Simulation summary

Calculations on the reaction C2H2(g) → C2H2* (addition to dangling bonds; one C atom bonds to each site) at two top atoms that surface each other across a trough (bare Ge and bare Ge) on otherwise H-covered Si(110) (1.25 nm² cell) with HSE06-D3(BJ)//r2SCAN+rVV10 (remark: r2SCAN+rVV10 missed its lab check on barriers; a lower path may exist) yield an activation barrier (from the adsorbed state) of 0.11 eV, a transition-state energy (relative to the separated reactants) of -0.10 eV, a reverse barrier of 2.26 eV and an overall barrier (largest rise from any state to a later one) of 0.11 eV. With r²SCAN, we obtain for a Ga atom (bonded to 4 O; 3.85 Å from the defect) at an O vacancy (charge 0; the missing O was bonded to 3 In and 1 Zn; nearest metals In at 1.5 Å, In at 2.0 Å, In at 2.4 Å, Zn at 2.5 Å and Zn at 3.1 Å) in a-InGaZnO4 (remark: not checked against measurements; a learned potential made the glass; with the core hole its sign may differ) an initial-state Ga 1s binding-energy shift (relative to its element's mean in the defect-free film) of 0.18 eV and an initial-state Ga 1s binding-energy shift (relative to the same atom without the defect) of 0.10 eV. With r2SCAN+rVV10, we obtain for the band of the torsion of OH bonded to Ga (mixed with the Ga-O stretch of OH bonded to Ga; torsion of OH2 bonded to Ga; the highest in wavenumber of 4 such; one mode per cell) on (3 OH + H2O)/GaN(0001) with one adsorbate atop every surface Ga (slab model with a cell area of 1.0 nm²) (remark: the slab has an unscreened polarization field) a share of the named motion in the band of 55 %. With HSE06 (partly with r2SCAN force constants) + T-matrix and Boltzmann transport, we obtain for Zr substituting for Si in 3C-silicon carbide (space group F-43m) (neutral charge state, defect density 1×10²⁰ cm⁻³) (remark: the same calculation in r2SCAN missed its lab check; may not be converged in the phonon mesh; from a small supercell, whose images affect the defect strongly) a lattice thermal conductivity at 300 K (with only the defect's mass change) of 243 W/(m K) and a lattice thermal conductivity at 300 K (with only the defect's force-constant change) of 285 W/(m K). With LDA on r2SCAN+rVV10 geometries, we obtain for a shorted capacitor of tetragonal (P4mm) PbTiO3 (001) between Rh-ended RhAl(001) electrodes (17 cation planes thick, ending in TiO2, CsCl-type RhAl strained to fit the film, abrupt single-domain model) (remark: the same calculation in HSE06 missed its lab check; the electrode is strained by up to 7.8%; carriers spilled into the film in r2SCAN+rVV10, so barriers and fields reflect a pinned band edge, not the interface) an electron barrier (interface that the polarization points away from) of 0.60 eV, an electron barrier (interface that the polarization points toward) of -0.31 eV, a hole barrier (interface that the polarization points away from) of 0.99 eV and a hole barrier (interface that the polarization points toward) of 1.90 eV. Calculations on the reaction SiCl2(g) → SiCl2* (addition to dangling bonds; the Si atom bridges the two sites) at the two atoms of the upper terrace's last dimer (bare Si and bare Si) on otherwise H-terminated Si(001)-(2×1) with rebonded SB steps (4.73 nm² simulation cell) with r2SCAN+rVV10 (remark: not checked against measurements) yield a reaction energy (from the separated reactants to the product) of -2.83 eV. Calculations on the reaction N-H* + Hf(MeCp)2Me(OMe) → N-Hf(MeCp)2(OMe)* + CH4 (Hf(MeCp)2Me(OMe) = methoxo(methyl)bis(methylcyclopentadienyl)hafnium) at a full inhibitor layer of acetylacetone (enol) (bound by Hacac + NH2* → C5H7O2* + NH3; 3.4 per nm²) on amorphous Si3N4, surface groups: 4.3 NH2/nm² + 4.3 NH/nm² (1.16 nm² periodic slab model) with r2SCAN+rVV10 (remark: not checked against measurements; from a constrained structure, not a true saddle; its edge-sharing tetrahedra may be unusually reactive; one patch of a glass that a learned potential made; the slab has a lower form) yield a transition-state energy (relative to the separated reactants) of 7.01 eV, an activation barrier (from the adsorbed state) of 7.82 eV and a shift of the transition-state energy by the inhibitor (inhibited less uninhibited surface, each at its best site) of 6.99 eV. Calculations on the aqueous-phase ligand substitution [Pd(H2O)4]²⁺ + C2O4²⁻ → [Pd(C2O4)(H2O)2] + 2 H2O (ligand, in any protonation state: oxalate) with DLPNO-CCSD(T)/CBS//B3LYP-D4 plus ωB97M-V/SMD solvation with no outer waters (remark: the same calculation in ωB97M-V/SMD missed its lab check; the method's mean absolute error on like measurements is 9.5 log units) yield a log10 of the binding constant at 25 °C of 28.3. With transition-state theory on r2SCAN+rVV10, we obtain for MoOCl4 adsorbed on a full inhibitor layer of (dimethylamino)trimethylsilane (bound by SiMe3(NMe2) + H* → SiC3H9* + C2H7N; 2.8 per nm²) on amorphous SiO2 with 4.1 OH per nm² (1.45 nm² cell, gas at 10 Pa) (remark: not checked against measurements; one patch of a glass that a learned potential made; the slab has a lower form; with estimated vibrations) a log10 of the equilibrium fractional coverage by the intact molecule, ignoring reactions (400 °C) of -9.9. With r²SCAN, we obtain for Ni at the Σ3(112)[1-10] symmetric tilt GB in fcc Cu (substitutional (Cu replaced), solute loading 6.39 atoms per nm²) (remark: the solute's site lies off the boundary plane) a shortest Ni-Cu distance of 2.39 Å, a shortest Ni-Ni distance of 2.53 Å, a Bader charge of the Ni solute of -0.11 e and an expansion normal to the boundary, relative to the clean one of -0.05 Å. With GGA-PBEsol, we obtain for wurtzite AlN with Mg on 8.33% of the cation sites and Si on 8.33% of the cation sites ((0001) film at +1% biaxial strain, one quasi-random Al40Mg4Si4N48 cell) (remark: not checked against measurements) a static permittivity perpendicular to c (at fixed strain) of 8.66 and a static permittivity along c (at fixed strain) of 10.22. With scalar-relativistic CCSD(T), we obtain for an isolated pair of neutral P and Cl atoms (lowest electronic state found, relative to the separate atoms) (remark: not checked against measurements) an interaction energy (1.6 Å apart) of 0.217 eV and an interaction energy (1.8 Å apart) of -2.498 eV. Calculations on the gas-phase reaction Zr(CF3)(NMe2)3 → Zr(CF3)(NMe2)2 + NMe2 with a collision-limit estimate on r2SCAN-D4//PBE0-D3(BJ) (remark: not checked against measurements; a species has a lower, rearranged form) yield a log10 of an upper bound on the high-pressure rate constant in s⁻¹ (200 °C) of -18.7, a log10 of an upper bound on the high-pressure rate constant in s⁻¹ (300 °C) of -11.9 and a log10 of an upper bound on the high-pressure rate constant in s⁻¹ (400 °C) of -7.2. With binary-encounter-Bethe (BEB) theory on Hartree-Fock orbitals with an ωB97M-V threshold, we obtain for gaseous InH2(PH3) (name: dihydrido(phosphine)indium) (remark: not checked against measurements) a total electron-impact ionization cross section at 8 eV of 0.385 Å², a total electron-impact ionization cross section at 10 eV of 0.907 Å², a total electron-impact ionization cross section at 12 eV of 1.68 Å², a total electron-impact ionization cross section at 15 eV of 2.98 Å², a total electron-impact ionization cross section at 20 eV of 5.27 Å² and a total electron-impact ionization cross section at 30 eV of 7.99 Å². With PBEsol on r2SCAN+rVV10 geometries, we obtain for a free-standing (001) film of 6 cation layers cut from polar orthorhombic (Pca21) HfO2 (polar axis c, with 2 × (O replaced by 2 F) on each face per 26 Å² cell, faces named by its polarization as cut) (remark: not checked against measurements) an energy of the crystal that it was cut from relative to the bulk monoclinic (P21/c) phase of 60.0 meV per cation. With optB88-vdW//r2SCAN+rVV10, we obtain for the reaction MoF6 → MoF5* + F* at a full inhibitor layer of aniline (bound by aniline → C6H6N* + ½ H2; 2.0 per nm²) on bare W(110) (1.48 nm² cell) (remark: not checked against measurements; an unconfirmed saddle) a transition-state energy (relative to the separated reactants) of -3.54 eV, an activation barrier (from the adsorbed state) of 0.31 eV and a shift of the transition-state energy by the inhibitor (inhibited less uninhibited surface, each at its best site) of -0.83 eV.